| Formula | Symmetry | System | Method | Remark | Result |
|---|---|---|---|---|---|
| CsCaSbCl6 | P312, #149 | - | MACE-MPA-0 (machine-learned potential) | - | bulk modulus B0 9 GPa |
| ε-InSe | P-6m2, #187 | Fe_Se center (site 1 of 2), 1/16 substitution | r²SCAN+rVV10 | - | M_tot per cell 4 Bohr magnetons; largest atomic spin magnetic moment 3.403 Bohr magnetons |
| CaTlI3 | P21/m, #11 | - | HISS+SOC | - | computed electronic band gap 3.76 eV |
| GeO2 | C2/m, #12 | (001)-oriented surface, 10.5 Å thick layer | HISS | - | E_vac − E_CBM 4.75 eV |
| Pt4SSe5Te2 | Pm, #6 | neutral v_Pt center (next to 1 S, 3 Se and 2 Te), relative to the pure elements, supercell of 24 atoms | r²SCAN+rVV10 | doubtful: it includes the strain energy of another functional's geometry | E_f 2.83 eV |
| CrV2S4 | P-1, #2 | - | v2-sregTM | - | DOS near EF (about ±0.4 eV) 0.485 states/eV per atom; largest atomic spin magnetic moment 2.470 Bohr magnetons |
| Ta2Mo3S10 | - | neutral S_Mo center (site 3 of 3) in a sheet, relative to the pure elements, supercell of 30 atoms | r2SCAN meta-GGA | - | E_f 5.43 eV |
| HfPtNiZn | I-4m2 | (100) surface, 5.9 Å film | HSE06 hybrid DFT | doubtful: it includes the strain energy of another functional's geometry | surface formation energy 1.91 J m-2 |
| W4Ni9 | R-3m | neutral W vacancy (16-fold site), 52-atom cell, Ni-rich | r2SCAN meta-GGA | - | E_f 3.33 eV |
| Ga3NPAs | P3m1, #156 | neutral H_i center, relative to the pure elements, supercell of 48 atoms | DFT (PBEsol) | - | E_f -0.28 eV |
| GaAl4As2Sb3 | P1, #1 | neutral v_Sb center (next to 4 Al), cell size N_atoms = 40 | AM05 | doubtful: the moment doesn't fit the electron count, so bands are partly filled on this k-mesh | computed energy gap between occupied and unoccupied states 0.000 eV |
| Sr2CuGe2O7 | P-421m, #113 | - | HSE06 hybrid DFT | - | largest atomic spin magnetic moment 0.787 Bohr magnetons |